According to MS-B86bl, MoTiTaS6 (space group P3m1) (remark: doubtful: it includes the strain energy of another functional's geometry) has a formation energy of -0.92 eV/atom.

According to r2SCAN meta-GGA, Cd2MgBeTe4 (space group P-42m) has a formation energy of -0.63 eV/atom.

At the mBEEF level, Pb2CdSnSe4 (space group P2/m) shows a formation energy of -0.45 eV/atom.

According to r2SCAN meta-GGA, Hf2ZnGa (space group Amm2) has a formation energy of -0.40 eV/atom.